RbLiF2 (No. 63)
functional: PBEsol
me*: 0.53 mₑ

CoNiGa2 (No. 123)
functional: PBEsol
ΔHf: -0.36 eV/atom

MgPb2S2Se (Immm)
functional: PBEsol
remark: doubtful
direction-averaged optical dielectric constant: 12.59
orientationally averaged refractive index in the long-wavelength limit: 3.549

LaYO2H2 (No. 115), m/n superlattice, m = 2, n = 2
functional: r2SCAN
mass density: 5.295 g cm⁻³
avg. NN distance rNN: 2.355 Å
cell parameter a: 3.858 Å
lattice parameter c: 11.03 Å
mean interatomic distance between lanthanum and its 8 nearest neighbouring atoms: 2.420 Å
mean interatomic distance between yttrium and its 8 nearest neighbouring atoms: 2.325 Å

Nb2Cr (No. 140)
functional: PBEsol
calculated band gap: 0.00 eV

Ge2STe3 (Cm), on the lattice of Si2STe3
functional: rVV10
wavenumber of the lowest-lying optical phonon at the Brillouin zone centre (negative if imaginary): 46.80 1/cm

Na2TaBiO6 (No. 146), +1.6% isotropic strain within the (0001) plane
functional: PET-OMat-S (machine-learned potential)
strain energy: 4.388 meV atom⁻¹
average in-plane stress (σxx + σyy)/2 (tensile > 0): 3.477 GPa

V3O4 (No. 139)
functional: r2SCAN
remark: doubtful
mass density: 5.243 g cm⁻³
avg. NN distance rNN: 2.035 Å
cell parameter a: 4.069 Å
lattice parameter c: 8.294 Å
mean V-site bond distance (CN = 6): 2.044 Å